First-principles data

At the rev-vdW-DF2//r2SCAN+rVV10 level, the reaction HF(g) → HF(surface, split or whole) on HF-covered rutile SnO₂(110) (1.6 HF/nm², initially bare) (1.29 nm² cell) (remark: not checked against measurements; sensitive to the slab's thickness) shows a mean reaction energy (from zero up to this coverage) of -1.95 eV and a mean reaction energy (from 0.8 per nm² up to this coverage) of -1.97 eV.
At the HSE06 on r2SCAN geometries level, an O atom (bonded to 1 Ga and 3 Zn at 1.87 to 2.45 Å) in amorphous Ga-Zn-O with Ga:Zn = 1:2 (defect-free, quenched sample 5) (remark: such values missed their lab check; a learned potential made the glass) shows a quadrupole coupling C_Q of ¹⁷O of 3.11 MHz.
At the LC-ωPBE-D3(BJ)/SMD//B3LYP-D4 level, the aqueous cleavage of the Si-O bond of Si(OH)2F-OSi(OH)3 (a cluster model of SiO2) by water (4 further explicit waters, in pure water, associative path) (remark: this method missed its lab check; the change with temperature is unreliable) shows a log10 of the Eyring rate per bond in s⁻¹ (80 °C, in pure water) of 3.1 and a log10 of the Eyring rate per bond in s⁻¹ (160 °C, in pure water) of 2.9.
At the r2SCAN meta-GGA level, Ni on Nb's site in NbAl3 (space group I4/mmm) shows a Bader charge of Ni of -1.08 e, a magnetic moment of Ni of 0 μB, a relaxation volume of -5.6 Å³ and a shortest Ni-Al distance of 2.59 Å.